Computed values

wurtzite aluminum nitride [P6₃mc, No. 186], zirconium-silicon pair (Zr_Al–Si_Al), charge 0, spin 1, about C1 symmetry, nucleus: Al with 4 N at 1.84 to 1.90 Å, 3.22 Å from the atom with the most spin; PBEsol on HSE06 geometries (remark: the isotropic part lacks core polarization); ²⁷Al isotropic hyperfine coupling constant: 11.5 MHz; ²⁷Al dipolar hyperfine coupling b (A∥ = a_iso + 2b): 0.71 MHz
alpha-alumina, yttrium-carbon pair (Y_Al–C_Al), charge +2, spin 1/2, about C1 symmetry, nucleus: Al with 5 O at 1.80 to 1.95 Å, 1.85 Å from the atom with the most spin; DD-PBE0 on HSE06 geometries (remark: the isotropic part lacks core polarization); ²⁷Al isotropic hyperfine coupling constant: -18.3 MHz; ²⁷Al dipolar hyperfine coupling b (A∥ = a_iso + 2b): 0.95 MHz